First-principles data

Formula	Case	Functional	Remark	Binding energy (positive if bound) relative to 3 separate atoms of interstitial H 6.6 Å into the Si0.75Ge0.25 (Fermi level at the VBM of Si0.75Ge0.25) [eV]	Binding energy (positive if bound) relative to 3 separate atoms of interstitial H 6.6 Å into the Si0.75Ge0.25 (Fermi level at mid-gap of Si0.75Ge0.25) [eV]	Binding energy (positive if bound) relative to 3 separate atoms of interstitial H 6.6 Å into the Si0.75Ge0.25 (Fermi level at the CBM of Si0.75Ge0.25) [eV]
Si vacancy with added 3 H near the interface of HfO2/SiO2 on Si0.75Ge0.25(001) strained to Si	3.1 Å into Si$_{0.75}$Ge$_{0.25}$ from interface 1 (top (001) face of Si$_{0.75}$Ge$_{0.25}$, in contact with SiO$_{2}$)	DFT-HSE06	one site in one model; the defect moves or rebonds away from this site; an unsure charge correction; not checked against measurements	3.56	3.06	0.38